We ran HSE06 on YRhC2 (Amm2) (+2% uniaxial strain along [010]) and found that its density of states within about 0.2 eV of the Fermi level is 0.123 states/eV per atom, its energy relative to the unstrained cell is 3.661 meV/atom and its uniaxial stress, positive in tension is 4.290 GPa.
We ran TASK on InTlSe2 (#160) and found that its density of states within about 0.2 eV of the Fermi level is 0.097 states/eV per atom.
We ran AM05 on VMoSi (#46) (on the lattice of TiMoSi) and found that its density of states within about 0.2 eV of the Fermi level is 1.060 states/eV per atom.
We ran HISS on ZrGaSe (#129) and found that its density of states within about 0.2 eV of the Fermi level is 0.329 states/eV per atom.
When La2AgSn (Fm-3m) is calculated with r2SCAN-L, the density of states within about 0.2 eV of the Fermi level is 1.018 states/eV per atom and the mean Fermi velocity is 2.111 10⁵ m/s.
When SrIr2Zn (#166) is calculated with r2SCAN, the density of states within about 0.2 eV of the Fermi level is 0.758 states/eV per atom, the mean Fermi velocity is 2.738 10⁵ m/s, the Drude plasma energy (in the basal plane) is 3.105 eV, the Drude plasma energy (along c) is 1.040 eV, the resistivity times mean free path, ρλ (mean over directions) is 21.88 10⁻¹⁶ Ω m² and the resistivity times mean free path, ρλ (in the basal plane) is 15.02 10⁻¹⁶ Ω m².
When AlLaZnIn2 (I-4m2) (on the lattice of MgLaZnIn2) is calculated with r2SCAN, the density of states within about 0.2 eV of the Fermi level is 0.447 states/eV per atom, the Drude plasma energy (mean over directions) is 3.493 eV, the Drude plasma energy (in the basal plane) is 3.473 eV, the Drude plasma energy (along c) is 3.533 eV, the resistivity times mean free path, ρλ (mean over directions) is 23.71 10⁻¹⁶ Ω m² and the resistivity times mean free path, ρλ (in the basal plane) is 24.67 10⁻¹⁶ Ω m².
We ran r2SCAN+rVV10 on MoSe2 (#166) and found that its density of states within about 0.2 eV of the Fermi level is 0.323 states/eV per atom and its mean Fermi velocity is 3.672 10⁵ m/s.
We ran optB88-vdW on V3S2Se4 (P-3m1) and found that its density of states within about 0.2 eV of the Fermi level is 0.481 states/eV per atom, its spin polarisation near the Fermi level is 18.43 % and its largest spin moment on one atom is 0.958 μB.
When Zr2PdNi3Al2 (#156) is calculated with r2SCAN+SOC, the density of states within about 0.2 eV of the Fermi level is 0.635 states/eV per atom.
We ran optB88-vdW on Hf3TiC2Ge2 (#156) (remark: doubtful) and found that its density of states within about 0.2 eV of the Fermi level is 0.379 states/eV per atom.
When Au2CrO2 (#164) (+1% biaxial strain in the (0001) plane) is calculated with r2SCAN+rVV10 (remark: doubtful), the density of states within about 0.2 eV of the Fermi level is 0.355 states/eV per atom.